DFT results

Formula	Case	Method	Remark	Result
fluorinated bixbyite In₂O₃(111) with 3.4 bridging F per nm²	recoil ejection of InF from the surface, kick along the outward normal to the group InF as a whole with ligands that it shared with its neighbours, which has 3 In-O, 2 In-F and 2 F-In bonds to the surface and whose In lies 1.50 Å below the highest atom, 1.78 nm² cell at 0 K, one trajectory after a recoil of 12.94 eV	r²SCAN molecular dynamics	-	PE gain (t = 13.62 fs) 1.51 eV; PE gain (t = 25.08 fs) 2.94 eV; PE gain (t = 40.47 fs) 4.85 eV; PE gain (t = 57.73 fs) 6.72 eV; PE gain (t = 80.47 fs) 7.89 eV; PE gain (t = 107.47 fs) 9.15 eV
adsorbate-free Mo(110)	one impact of a neutral 35 eV Ar atom, incident along the normal, aimed at a point 0.1 Å from the middle of the widest gap between the top atoms, on a line that passes 1.56 Å from Mo at the top and 1.72 Å from Mo at the top, slab at 0 K, depths below the host's highest atom, negative above it	r²SCAN molecular dynamics	one trajectory, not a mean	PE gain (t = 201.9 fs) 15.12 eV; PE gain (t = 413.6 fs) 13.95 eV